When a substitutional antimony impurity at the arsenic site (site 1 of 2) in a sheet of As3Se4 (1 in 12) is calculated with PBEsol, the substitutional energy is -0.1 eV.
We ran r2SCAN on a neutral gold-site vacancy in Sc5Rh2Au (space group Fmmm) (32-atom cell) and found that its mean density of states in a window of roughly ±0.4 eV centred on EF is 0.884 states/eV per atom.
When K substituting for Ce in ceria (CeO2) (space group Fm-3m) (1 in 8) is calculated with LDA (remark: doubtful: it includes the strain energy of another functional's geometry), the substitutional energy is 12.4 eV.
We ran PET-OMat-S (machine-learned potential) on the (001) surface of NaCl-type neptunium nitride (14.4 Å film) and found that its γ_surf is 1.1 J/m^2.
We ran HSE06 on a neutral Cu vacancy (site 1 of 3) in Au3Cu5 (space group Cmmm) (32-atom cell) and found that its mean density of states in a window of roughly ±0.4 eV centred on EF is 0.218 states/eV per atom.
When Ba2Zn2PAsO (space group Cm) is calculated with GAM (remark: doubtful), the directional harmonic mean hole mass ⟨1/mh*⟩⁻¹ is 0.427 m0.
We ran HSE06 on a neutral chlorine-site vacancy in TlCdSbCl6 (space group P312) (27-atom cell) and found that its theoretical E_LUMO − E_HOMO is 1.899 eV, its total spin magnetic moment of the cell is 1 Bohr magnetons and its max. atomic spin moment ms is 0.581 Bohr magnetons.
When V3WO8 (space group Immm) is calculated with PBEsol (remark: doubtful: the cell and its end members may not have kept one structure), the mixing energy relative to VO2 and WO2 in the P42/mnm structure is -34.03 meV atom⁻¹.